First-principles data

| Formula | Space group | Functional | E<sub>mix</sub> (ref. Ga<sub>2</sub>TeS and Ga<sub>2</sub>TeSe, both P2/m) [meV atom⁻¹] |
|---|---|---|---|
| Ga4Te2SeS | Pm | HSE06+D3 | 2.832 |